TiSnS2Se2 in Pm, sheet, 2 layers; LDA (remark: doubtful: it includes the strain energy of another functional's geometry); cleaving energy: 0.3 J m⁻²